Calculated properties

Si3GeC4 [#215]; r²SCAN+D3(BJ); ΔE_mix vs. F-43m SiC and F-43m GeC: 5.185 meV/atom